Calculations on TlAgTe2 (P4/nmm, No. 129) with r2SCAN+rVV10 yield a magnetization M of 0.00 μ_B/atom.

Calculations on Cu8Ni4Fe3AlS16 (I-42m, No. 121) with r²SCAN yield a largest site-resolved magnetic moment of 3.34 Bohr magnetons and a magnetic polarization J of 0.00 T.

Calculations on Mg36Hf4BiN3 (P-3m1, No. 164) with r²SCAN yield a theoretical density of 3.26 g/cc, an energy above the convex hull of competing phases of 37 meV/atom, a crystal binding energy relative to isolated atoms of 2.61 eV atom⁻¹ and a N(EF) of 0.40 per eV per atom.

Calculations on a neutral missing germanium atom in LBGO stillwellite (P3_1, No. 144) (germanium-rich environment) with r²SCAN yield a defect formation enthalpy ΔHf of 8.16 eV.

With HSE06, we obtain for Ge3Sb4O12 (I-43d, No. 220) a calculated bandgap energy of 4.90 eV.

Calculations on Ni3ZnGa2 (0001) (P6/mmm, No. 191) (another termination, nonmagnetic calculation) with r²SCAN yield an E_surf of 1.79 J/m^2.

With r2SCAN, against HSE06's band edges, we obtain for P on S's site in Be4SeS3 (Pmn21) an acceptor level above the VBM of 1.40 eV, a deepest defect level measured from the nearest band edge of 1.40 eV, a peak position of the acceptor luminescence band of 2.61 eV and a defect capture barrier Eb (classical) of 3.73 eV.

With r2SCAN+D4, we obtain for Lu2HfS5 (C2/m, No. 12) a G of 23 GPa and a Young modulus of 58 GPa.

With r²SCAN, we obtain for NbPt (P4/nmm, No. 129) an E_f of -0.59 eV atom⁻¹.

With r²SCAN, we obtain for Bi16HgZr15O56 (P1, No. 1) (nonmagnetic calculation) an E_f of -2.46 eV atom⁻¹.

Calculations on Y2InN (Cmcm, No. 63) with r²SCAN (remark: the magnetic order is undecided) yield a magnetization M of 0.15 μ_B/atom.

With r2SCAN+rVV10, we obtain for Li2NiGe (F-43m, No. 216) a G of 53 GPa and a Young modulus of 132 GPa.